Calculated properties

* Hf$_{2}$TiC$_{2}$ (hafnium titanium carbide) (C2/m, No. 12), (001)-oriented surface, t$_{film}$ = 17.6 Å: BEEF-vdW (remark: doubtful: it includes the strain energy of another functional's geometry) surface energy σ 2.10 J m-2
* Ga$_{2}$BN$_{3}$ (Amm2, No. 38): PET-MAD-S 1.6 (machine-learned potential) (remark: doubtful: it includes the strain energy of another functional's geometry) formation energy -0.59 eV atom⁻¹
* intermetallic V$_{2}$Fe$_{3}$Al, (101) thin film, approximately 11 Å thick, {310} in cubic notation, with cobalt replacing the outermost iron: PBEsol magnetic moment per atom 0.06 Bohr magnetons per atom
* Y$_{8}$BTe$_{4}$Se$_{3}$ (R-3m, No. 166), iodine replacing tellurium (site 1 of 2), 1 out of 8: PBEsol N(E) within ~0.4 eV of E$_{F}$ 0.375 states/eV per atom
* intermetallic Co$_{7}$NiCu$_{4}$ (P3m1, No. 156): HSE06 (remark: doubtful: the cell isn't fully relaxed) formation energy 0.00 eV atom⁻¹
* Ta$_{2}$AlC MAX phase (P6$_{3}$/mmc, No. 194), antimony replacing tantalum, 1 out of 16: vdW-DF-cx (remark: doubtful: it includes the strain energy of another functional's geometry) substitutional energy 4.97 eV
* intermetallic FeNi$_{2}$ (P-62m, No. 189), (10-10)-oriented surface, t$_{film}$ = 11.7 Å: r2SCAN N(E) within ~0.2 eV of E$_{F}$ 0.907 states/eV per atom, spin polarisation in the vicinity of the Fermi level -68.98 %, highest spin magnetic moment among all atomic sites 3.082 μ_B
* La2Zn5Sn (P21/m), neutral La interstitial, 32-atom cell: OFR2 N(E) within ~0.4 eV of E$_{F}$ 0.453 states/eV per atom
* Sc3Hf2ZrN6 (C2/m), (010) surface, 4.8 Å film: optB88-vdW N(E) within ~0.2 eV of E$_{F}$ 0.550 states/eV per atom
* trinickel phosphide (Cmcm, No. 63), (001)-oriented surface, t$_{film}$ = 16.4 Å: PBEsol N(E) within ~0.2 eV of E$_{F}$ 0.556 states/eV per atom
* Ga$_{7}$P$_{6}$As (Cm, No. 8), antimony replacing phosphorus (site 1 of 6), 1 out of 12: r²SCAN+D4 (remark: doubtful: it includes the strain energy of another functional's geometry) substitutional energy 1.04 eV
* intermetallic ZrZn$_{3}$ (P6$_{3}$/mmc, No. 194), scandium replacing zirconium, 1 out of 6: HSE06 N(E) within ~0.4 eV of E$_{F}$ 0.327 states/eV per atom
* RbMgSb (rubidium magnesium antimonide) (P4/nmm, No. 129), (100)-oriented surface, t$_{film}$ = 17.0 Å: HSE06 IP 3.73 eV
* YHBrI (P63mc): HSE06+D3(BJ) calculated widest DOS gap near the Fermi level E$_{F}$ 4.020 eV, calculated HOMO-LUMO energy gap ΔE$_{HL}$ 4.020 eV
* Sc$_{4}$SiTe$_{3}$ (P2/c, No. 13), sulfur replacing tellurium (site 1 of 3), 1 out of 12: HSE06 N(E) within ~0.4 eV of E$_{F}$ 0.356 states/eV per atom
* Cu$_{3}$VSe$_{2}$Te$_{2}$ (Cmm2, No. 35), phosphorus replacing tellurium, 1 out of 8: LDA (remark: doubtful: it includes the strain energy of another functional's geometry) substitutional energy 0.50 eV
* intermetallic AuHf (P4/nmm, No. 129), neutral interstitial oxygen atom, 32 atoms/cell: HSE06 N(E) within ~0.4 eV of E$_{F}$ 0.350 states/eV per atom
* V4In2CN (P-3m1): PBEsol+DMFT largest long-lived d-shell local moment in the paramagnetic state 0.311 μ_B, largest instantaneous d-shell moment m$_{inst}$ 1.874 μ_B
* Pd2Al (I4/mmm), (100) surface, 13.2 Å film: HSE06 work function 4.27 eV
* cobalt phosphoselenide (P2$_{1}$/c, No. 14), (100)-oriented surface, t$_{film}$ = 5.5 Å: BEEF-vdW work function 5.09 eV
* intermetallic RbNaTlBi, (11-20) thin film, ~11 Å thick, indexed on the ordered crystal's axes, outermost Na replaced by K: HSE06 calculated E$_{g}$^dir 1.120 eV
* TiMo3S5Se3 (Cm), neutral Se-on-S antisite (site 2 of 5), 24-atom cell: rVV10 N(E) within ~0.4 eV of E$_{F}$ 0.332 states/eV per atom
* CdZnO2 (I-42d), Ga substituting for Zn, 1 in 8: r2SCAN substitutional energy -1.12 eV
* intermetallic RhCo$_{3}$ (P6$_{3}$/mmc, No. 194): MACE-MPA-0 (machine-learned potential) (remark: without LO-TO splitting) top zone-centre optical mode 242 cm-1